crystal, space group, system, theory, result
SnAl2S4, #70, -, r²SCAN+rVV10, elongation of the equilibrium shape 1.24; flatness of the equilibrium shape 1.78; share of the equilibrium shape on its main form of face 29 %; mean surface energy of the equilibrium shape 0.45 J/m²; formation energy of a 5 nm particle -0.946 eV per atom; sphericity of the equilibrium shape 0.88
HfMgAc2Te6, #14, -, HSE, theoretical least direct gap 0.33 eV
HfTm2Sb6, #189, -, GGA-PBEsol, density 9.12 g/cm³; energy above competing phases 164 meV/atom; states at Fermi level 0.58 per eV per atom
La23TcO47F, #6, -, r²SCAN, largest atomic moment 2.21 μB; magnetisation 0.05 T
Cr5N6, P63/mcm, -, r²SCAN, magnetic moment 0.00 μB per atom
HfNiPd, P4/nmm, "(001) surface, no spin", r²SCAN, surface energy 1.51 J/m²
Ta20N19, #166, compare: mixture, DFT-LDA, volume in LDA 10.61 Å³ per atom; formation energy in LDA -1.496 eV per atom
Ta3NaN4, #164, -, r²SCAN, shear modulus 119 GPa; Young's modulus 299 GPa
MnFe5Si4, R-3m, "neutral Fe vacancy, Fe-rich", r²SCAN, formation energy 0.64 eV
ordered GaAs0.75P0.25, #215, -, r²SCAN, volume 22.1 Å³ per atom
Th13O14Te12, I4/mmm, -, HSE, theoretical least direct gap 0.91 eV
Co6GaAlB6, Cmcm, -, r²SCAN, formation energy -0.22 eV per atom